TbNiSi3 in Cmmm was studied in r2SCAN meta-GGA, where its mean atomic volume equals 16.3 Å³/atom.

Within r2SCAN meta-GGA, EuCd2P2 in P-3m1 is found to have an E_form of -0.76 eV atom⁻¹.

CaMgSi in P4/nmm was studied in r2SCAN meta-GGA, where its mass density equals 2.20 g cm⁻³ and its atomisation energy per atom equals 3.31 eV atom⁻¹.

Within r2SCAN meta-GGA, Li2Lu2Cu2P3 in R-3m is found to have a mass density of 6.54 g cm⁻³, a decomposition energy (negative if stable) of 80 meV atom⁻¹, an atomisation energy per atom of 4.30 eV atom⁻¹ and an electronic DOS g(E_F) of 0.19 per eV per atom.

NaSbTeO6 in Imma was studied in r2SCAN meta-GGA, where its mass density equals 4.66 g cm⁻³, its decomposition energy (negative if stable) equals 32 meV atom⁻¹ and its atomisation energy per atom equals 3.98 eV atom⁻¹.

Within our DFT code (r2SCAN), the 2% compressively strained NiO/MgO/Ag(100) heterostructure is found to have a surface work function of 3.81 eV, an ordering energy of 115 meV and a W_sep of 0.557 J m-2.

Cd3(OH)6·2H2O in C2/m was studied in r2SCAN+D4, where its magnetic moment equals 0.00 μB per atom.

Within HSE06 hybrid DFT, ceria (CeO2) is found to have a calculated bandgap energy of 3.56 eV. When it is measured, the band gap is 3.2 eV (cubic).

Within r2SCAN meta-GGA, Li2Ca4O5 in P-3m1 is found to have an E_form of -2.87 eV atom⁻¹.

a crystal of ZnO with lithium doping of 10^18.1 per cm³, thermally annealed at 900 °C following 1150 °C growth at anion share 0.9 under hydrogen at 10^0 bar was studied in our DFT code (r2SCAN) (remark: hydrogen from H2 or its compound with the anion, whichever gives it the lower chemical potential), where its position of the Fermi level at 300 K equals 0.172 eV, its acceptor ionization energy equals 0.234 eV, its log10 of the compensating charge density in cm⁻³ equals 12.15, its log10 of the solid solubility limit in atoms/cm³ equals 21.03 and its thermodynamic supersaturation equals -1.33 eV.

Within VASP (PBEsol with hybrid band edges), gallium-doped 4H-SiC with a doping concentration of 10^18.45 cm⁻³, grown at 1400 °C and anion share 1 is found to have a log10 of the p-type carrier density in 1/cm³ of 15.29, a log10 of the compensating charge density in cm⁻³ of 14.94 and a thermodynamic supersaturation of 0.399 eV.

the CsCl-type CaPd(110) surface in Pm-3m was studied in DFT (PBE), where its electron work function equals 3.14 eV.

HoNiBi in P4/nmm (no spin) was studied in r2SCAN meta-GGA, where its mass density equals 10.90 g cm⁻³ and its electronic DOS g(E_F) equals 0.234 per eV per atom.

Within r2SCAN+rVV10, ThPt3B2 in P6/mmm is found to have an E_form of -0.52 eV atom⁻¹.

Zr2AlSi in Amm2 was studied in r2SCAN meta-GGA, where its E_form equals -0.78 eV atom⁻¹.

RaAuBi in P6_3/mmc was studied in r2SCAN+rVV10, where its mean atomic volume equals 34.2 Å³/atom.

B3 BeS was studied in r2SCAN meta-GGA, where its E_form equals -1.23 eV atom⁻¹. In the lab, it shows a formation enthalpy of -56 kcal/mol (zincblende, 298.15 K, solution calorimetry).

Within HSE06 hybrid DFT, ZnPtV2O8 in C2/m is found to have a calculated bandgap energy of 3.38 eV.

Within HSE (25% exact exchange in Si, 33% in Ge) defect energies in mass action, silicon containing 10^20.34 boron atoms per cm³, grown in a 10^0 bar hydrogen atmosphere at 750 °C and then heat-treated at 500 °C (remark: an upper limit) is found to have a log10 of the compensating charge density in cm⁻³ of 12.

UMoO6 in P-1 was studied in r2SCAN+rVV10, where its calculated bandgap energy equals 1.56 eV.

ReNiP in P-62m was studied in r2SCAN meta-GGA, where its magnetic moment equals 0.00 μB per atom.

The (101) surface of HfIrSi in Pnma was studied in r2SCAN meta-GGA, where its surface energy σ equals 2.35 J m-2.

Within HSE06 hybrid DFT, Si2As2S in Cc is found to have a calculated bandgap energy of 2.05 eV.

Zn2Ga2S5 in C2 was studied in r2SCAN+rVV10, where its E_form equals -0.89 eV atom⁻¹.

Ca3Sc2Si3O12 garnet was studied in r2SCAN+rVV10, where its magnetic moment equals 0.00 μB per atom.

CuI in F-43m was studied in DD-RSH-CAM with spin-orbit coupling, where its calculated DD-RSH-CAM direct–fundamental gap difference E_g,dir − E_g equals 0.00 eV.

the AcOI(001) surface in P4/nmm was studied in band alignment in G0W0 (on r2SCAN's bands), where its G₀W₀ ionisation potential (IP) equals 8.03 eV.

BAs with 10^18.75 beryllium dopant atoms per cubic centimetre, synthesized at 900 °C with the anion share set to 1 was studied in VASP (PBEsol with hybrid band edges) (remark: an upper limit), where its log10 of the compensating charge density in cm⁻³ equals 12.

In2O3: In2O3 with 4 O added, in charge state −2, structure 5d70bd was studied in r2SCAN meta-GGA, where its energy relative to the initial configuration equals -0.14 eV.

Within r2SCAN+rVV10, Cs2ZrCl6 in Fm-3m is found to have a magnetic moment of 0.00 μB per atom.

Within r2SCAN+U ΔSCF, Na3BO3 in P63/m is found to have a Stokes shift of the Eu²⁺ emission of 0.71 eV.

The (110) surface of ScAu2In in Fm-3m was studied in r2SCAN+rVV10, where its surface energy σ equals 1.31 J m-2.